formula, space group, method, resistivity of a square wire of width 8 nm at 300 K [μΩ·cm]
Sr2N, R-3m, PBEsol, 30.5
YScAs2, "P4/mmm, #123", PBEsol, 55.1
B1 scandium monoarsenide, -, PBEsol, 47.4
RbSrAu2Sb2, P-3m1, PBEsol, 27.2
RbCo2P2, I4/mmm, PBEsol, 23.8
Ca2TlN, "Cmcm, #63", PBEsol, 56.0
Nb2MoOs, "Fm-3m, #225", PBEsol, 27.6
Heusler Ni2TiIn, -, PBEsol, 71.3